First-principles data

According to DFT-HSE06, a Si atom (bonded to 4 O at 1.59 to 1.62 Å; 4.0 Å into the amorphous SiO2 from the interface) in a stack of SiO2 on 3C-SiC(001) (remark: one small model of the interface) has an IAO atomic charge of silicon in the electronic ground state of 1.85 e.

At the DFT-HSE06 level, a Si atom (bonded to 1 H at 1.60 Å, 1 O at 1.63 Å and 2 Si at 2.33 to 2.34 Å; bonded to the added H; 0.4 Å into the Si from the interface) at interstitial H (charge +1; 1.4 Å into the Si from the interface) in a stack of SiO2 on Si(110) (remark: one small model of the interface) shows an IAO atomic charge of silicon in the electronic ground state of 0.75 e.

At the DFT-HSE06 level, a Si atom (bonded to 3 O at 1.63 to 1.64 Å and 1 Si at 2.55 Å; 1.4 Å from the defect's centre; 4.5 Å into the amorphous SiO2 from the interface) at an O vacancy (charge 0; 5.5 Å into the amorphous SiO2 from the interface) in a stack of SiO$_2$ on (110)-oriented Si$_{0.75}$Ge$_{0.25}$ strained to match the silicon lattice (remark: one small model of the interface) shows an IAO atomic charge of silicon in the electronic ground state of 1.38 e.